## alpha-nitrogen (N), applied [001]–[110] shear of +2.25%
r2SCAN+D3(BJ) results
me*: 1.74 m_e

## CdSnF6 (R-3)
optB86b-vdW results
remark: doubtful: it includes the strain energy of another functional's geometry
formation energy: -2.46 eV per atom

## Pd9Ni2Au (P4/mmm)
EAM (force field) results
B0: 183 GPa

## Ba₂Ca₂LiZn (Amm2)
vdW-DF2 results
mean density of states in a window of roughly ±0.2 eV centred on EF: 1.019 states/eV per atom

## InSnCrCl₆ (P3)
PBEsol+DMFT results
largest local d moment surviving at long times in the paramagnet: 3.058 Bohr magnetons
largest equal-time local magnetic moment of any d shell: 3.212 Bohr magnetons

## Ti3Nb3Pb2 (R32), on the lattice of Ti3Nb3Pt2
r2SCAN results
reflectivity R(λ = 589 nm): 58.03 %
n(589 nm): 3.357
imaginary part of the refractive index at 589 nm: 3.607
n(193 nm): 1.845
imaginary part of the refractive index at 193 nm: 2.334

## C₄H₅F₃O₃ (P-1)
HSE06+BSE results
exciton binding energy (lowest direct state): 4.281 eV
real part of the complex refractive index at 589 nm with excitonic effects: 1.552

## B₂PN (I-42d)
PBEsol results
elastic modulus C13: 126.2 GPa
elastic modulus C33: 462.4 GPa
elastic modulus C44: 258.7 GPa
Hill-averaged Poisson ratio: 0.146
empirical-model Hv: 34.00 GPa
polycrystalline longitudinal sound velocity: 12.93 km/s

## MoGa₂SbO₈ (Cmmm)
r2SCAN results
remark: not the ground state
largest local spin magnetic moment μ_spin: 0.875 Bohr magnetons

## tetragonal Cr₂B, [001] axis strained uniaxially by +2%
LDA results
reflectivity R(λ = 589 nm): 59.49 %
n(589 nm): 3.719
imaginary part of the refractive index at 589 nm: 3.802
n(193 nm): 1.313
imaginary part of the refractive index at 193 nm: 2.361

## C₃H₆N₈ (P-1), at 2 GPa
PET-OMAD-S+D3(BJ) (machine-learned potential) results
remark: without LO-TO splitting
highest-frequency Γ mode without LO–TO splitting: 3341 cm-1

## KBiSSe (Cm)
HSE06 results
cell volume per atom: 29.0 Å^3/atom

## Ti₄RuRh (P4/mmm), in the unit cell of Zr₄RuRh
WC results
mean density of states in a window of roughly ±0.2 eV centred on EF: 1.186 states/eV per atom

## VRe (P2₁/m), applied [010]–[100] shear of +3%
BLYP results
mean density of states in a window of roughly ±0.2 eV centred on EF: 0.638 states/eV per atom
average Fermi velocity: 5.240 10⁵ m/s

## Ag5Zn2 (P-1)
SG4 results
mean density of states in a window of roughly ±0.2 eV centred on EF: 0.267 states/eV per atom

## GaAlAs2 (P3m1)
SCAN0 results
calculated bandgap: 2.36 eV

## Sr₂LaWO₆ (C2/m), under biaxial strain of +1% in the (001) plane, other dimensions fixed
AM05 results
mean density of states in a window of roughly ±0.2 eV centred on EF: 0.420 states/eV per atom

## Ru₅Al₃ (Cmmm)
PET-OMat-S (machine-learned potential) results
remark: not the ground state
B0: 216 GPa

## InGaAl₃Sb₅ (Cm)
r2SCAN results
mh* (harmonic average over directions): 0.159 m_e

## BiVH₆ (R-3)
r2SCAN results
mean density of states in a window of roughly ±0.2 eV centred on EF: 0.758 states/eV per atom
spin polarization near EF: 95.29 %
largest local spin magnetic moment μ_spin: 1.790 Bohr magnetons

## C₁₀H₁₆N₂Se₂ (P-1), at 1 GPa
DD-RSH-CAM results
calculated smallest direct gap: 4.792 eV

## Ti₆AgSe₈ (R-3)
HSE06 results
formation energy: -1.09 eV per atom

## Pt₂P (I4/mcm), in the unit cell of Ni₂P
AM05 results
mean density of states in a window of roughly ±0.4 eV centred on EF: 0.402 states/eV per atom

## Sc₄Ir₂Zn (R-3m)
HSE06 results
remark: doubtful: it includes the strain energy of another functional's geometry
formation energy: -0.86 eV per atom